{"formula": "bare Cu(111)", "case": "surface Cu atom (bonded to 9 Cu, and to Cl of the adsorbate; level with the adsorbate-free surface's top heavy atom; one of 3 alike) beside adsorbed atomic Cl, coverage 1.14 per nm²", "xc": "r²SCAN+rVV10", "shortest Cu-Cu bond distance [Å]": 2.47, "largest bonded Cu–Cu distance [Å]": 2.61, "Cu–Cl bond length to the adsorbate [Å]": 2.36}